DFT results

Within DFT (PBEsol), the band of the O-H stretch of hydrogen-bonded OH bonded to Mo (one mode per cell) at the reacting site after the step O-MoO2Cl* + H2O → O-MoO2(OH)* + HCl (earlier: MoO2Cl2 binds at O-H and loses Cl as HCl) on amorphous InGaZnO4 with 6.9 OH per nm² (1.2 nm² cell) (remark: not checked against measurements; one small patch, and a learned potential made the glass; the product may have lower forms; rough, from few k-points) is found to have an in-plane IR intensity per cell (x + y) of 4800 km/mol. Within DFT (r2SCAN), an α-In2Se3-type monolayer of AlInSeTe2 with Te-Al-Se-In-Te stacking from the bottom (polar form with its fourfold metal at the bottom, uniform polarization reversal at fixed lattice) (remark: not checked against measurements) is found to have a switching barrier from the polar form of 340.56 meV per 5-atom cell and a ΔEsw back from the reversed form of 35.45 meV per 5-atom cell. The etch step (*O)3SiF + HF(g) → (*O)2SiF2 + *OH (HF breaking the Si-O back bond; biaxially strained by +2%) on α-cristobalite SiO2(101) with 4.9 single silanols per nm² (1.70 nm² cell) was studied in r2SCAN+rVV10 (remark: charges from the smooth valence density), where its Bader charge QB (reacting Si, TS) equals 3.27 e, its Bader charge QB (reacting O, TS) equals -1.55 e, its Bader charge QB (reacting F, TS) equals -0.79 e and its Bader charge QB (reacting H, TS) equals 0.70 e. Within r2SCAN+rVV10, a (0001)-cut slab of B4 (wurtzite, P63mc) GaN with 6 cationic layers and vacuum on both sides (2×2 supercell, 4 NH2⁻ adsorbed on the positive surface and as many H⁺ on the negative surface per 35 Å² cell) (remark: not checked against measurements; includes the effect of the field from its faces' net charge) is found to have an excess stress per surface in the direction of the 6.37 Å cell edge (positive values tensile) of 0.03 N/m, a surface excess stress per side of the slab, at right angles to the 6.37 Å cell axis (negative if compressive) of -0.03 N/m and a magnitude of the excess shear force per unit length per face along the 6.37 Å cell edge of 0.05 N/m. substitutional Ge on the W site in amorphous Ta40W35Si25 (site average) was studied in PBEsol on r2SCAN geometries (remark: not checked against measurements; a learned potential made the glass; only 2 sites gave a value), where its E_sub with μ_Ge and μ_W set to the bulk elements equals 0.18 eV. Within HSE06 ΔSCF on r2SCAN geometries, an In atom (neighbours O at 2.14, 2.15, 2.16 and 2.26 Å; H at 1.79 Å; nearest metal Zn at 3.04 Å; 1.79 Å from the defect) at an O vacancy holding one H (charge +1; as H on metal; the missing O was bonded to 4 In; nearest metals In at 2.0 Å, In at 2.4 Å, In at 2.4 Å, In at 2.9 Å and In at 3.4 Å) in a-In-Zn-O (cation ratio In:Zn = 5:1) (remark: not checked against measurements; a learned potential made the glass; without the cell's charged background, about 0.2 eV higher per unit of positive charge) is found to have an In 3d XPS binding energy shift vs. the mean over In atoms in the defect-free film of 0.16 eV. Within r2SCAN+rVV10, a shorted capacitor of polar (Pca21) Hf0.5Zr0.5O2 (111) between Ru(0001) electrodes (6 cation planes thick, ordered alloy, hcp Ru strained to fit the film, abrupt single-domain model, polarization counted from cubic fluorite, with Mo in place of all the outermost cations and 1 O added for each outermost cation at its top interface, polarized away from the top interface, planes counted from the interface that the polarization points away from) (remark: not checked against measurements) is found to have a mean Bader charge per cation in cation plane 1 of 2.24 e, a mean Bader charge per cation in cation plane 2 of 2.67 e, a mean Bader charge per cation in cation plane 3 of 2.67 e, a mean Bader charge per cation in cation plane 4 of 2.67 e, a mean Bader charge per cation in cation plane 5 of 2.67 e and a mean Bader charge per cation in cation plane 6 of 2.53 e. Within LAK with a full core hole on r2SCAN geometries, an O atom (neighbours Zn at 1.92 Å (which has 4 O), Zn at 1.95 Å (3 O), Zn at 1.98 Å (4 O), Zn at 2.05 Å (4 O); 2.71 Å from the defect) at an O vacancy (charge 0; the missing O was bonded to 1 In and 3 Zn; nearest metals Zn at 1.5 Å, Zn at 1.5 Å, In at 2.1 Å, Zn at 2.5 Å and Zn at 3.0 Å) in amorphous In-Zn oxide (In:Zn = 1:3) (remark: such values missed their lab check; a learned potential made the glass; it may ionize in a larger cell) is found to have an E_onset(with defect) − E_onset(without defect) for the same atom's O K-edge absorption of -0.55 eV and a change in oxygen K-edge X-ray absorption centroid energy from that of the same atom without the defect of -0.22 eV. Within RPBE-D3(0) on r2SCAN+rVV10 geometries, one B atom on an unsupported monolayer of h-BN perforated by a six-atom, one-ring pore with 6 singly H-capped rim atoms (where it comes down on the surface) is found to have a total magnetic moment of 1 μ_B. Within r2SCAN+rVV10, a surface O atom (bonded to 3 Hf, and to Hf of the adsorbate; 1.2 Å below the adsorbate-free surface's top heavy atom) beside the adsorbed product of the step O-Hf(NEtMe)3* + O → O-Hf(NEtMe)2(NMeCHMe)* + OH (earlier: Hf(NEtMe)4 binds at O-H and loses NEtMe as HNEtMe) on hydroxylated m-HfO2(-111) with terminal and bridging OH coverages of 2.3 and 2.3 nm⁻² (at a coverage of 0.76/nm²) (remark: the product may have lower forms) is found to have a min. O-Hf bond distance of 2.21 Å, a max. O-Hf bond distance of 2.29 Å and a r(O_surf–Hf_ads) of 2.16 Å. Within DFT (r2SCAN), Pt at an interstitial site in N3Nb4 (I4/mmm) (remark: not checked against measurements) is found to have a Pt defect formation energy (reference: elemental bulk Pt) of 3.89 eV. CH3O* → CH3* + O* on Rh(100) was studied in optB88-vdW//rev-vdW-DF2 (remark: the same calculation in rev-vdW-DF2 missed its lab check), where its transition-state energy relative to the adsorbed reactant equals 1.48 eV.